DFT results

| Compound | Symmetry | Functional | Intensity reflection coefficient at 450 nm [%] | Intensity reflection coefficient at 550 nm [%] | Intensity reflection coefficient at 633 nm [%] | Intensity reflection coefficient at 650 nm [%] |
|---|---|---|---|---|---|---|
| Y6SbAs3Se2 | C2/m | r2SCAN+rVV10 | 33 | 27 | 25 | 25 |
| K2Cu2Te5 | Cmcm | r2SCAN+rVV10 | 30 | 38 | 34 | 34 |
| Ca7Sb3O2 | I4/mmm | r²SCAN | 33 | 24 | 18 | 18 |
| ZrZn4 | Fm-3m | r²SCAN | 50 | 53 | 54 | 54 |
| La2Zn5Ge | Cmcm | r²SCAN | 55 | 55 | 54 | 54 |
| NaRh2GeAs | I4mm | r²SCAN | 47 | 50 | 49 | 49 |
| CrCo2GaC | P4/mmm | r²SCAN | 43 | 45 | 50 | 50 |
| MgPd2CuH | P4/mmm | r²SCAN | 61 | 64 | 61 | 62 |
| Ti4FeCo5 | P4/mmm | r²SCAN | 53 | 50 | 53 | 53 |
| La3NiGa | C2/m | r²SCAN | 59 | 59 | 59 | 59 |
| ScMg3Zr2 | C2/m | r²SCAN | 58 | 61 | 62 | 62 |
| Sc6Zn2ON | Fm-3m | r²SCAN | 53 | 54 | 51 | 53 |
| Ti2Co3Ge | P63/mmc | r²SCAN | 60 | 58 | 57 | 57 |
| MnCuSb | F-43m | r²SCAN | 55 | 48 | 48 | 49 |
| Ti6O2N | Pnnm | r²SCAN | 48 | 51 | 51 | 52 |
| CaRh6P4 | P-6m2 | r²SCAN | 52 | 49 | 50 | 51 |
| Mo2RuAl | Immm | r²SCAN | 60 | 56 | 53 | 53 |
| HfNb3 | Immm | r²SCAN | 51 | 51 | 62 | 66 |
| Y6Rh2Te3S | C2/m | r2SCAN+rVV10 | 40 | 36 | 30 | 29 |
| Ta4Nb3Ru | P4/mmm | r²SCAN | 51 | 60 | 62 | 64 |
| MnPd6Pt | Fm-3m | r²SCAN | 59 | 63 | 70 | 71 |
| CaY2Rh2 | P4/mbm | r²SCAN | 51 | 48 | 52 | 52 |
| Ca3Au4Ge4 | Immm | r²SCAN | 43 | 40 | 41 | 42 |
| Sr2Au4Ga3Bi | P-4m2 | r²SCAN | 52 | 61 | 62 | 63 |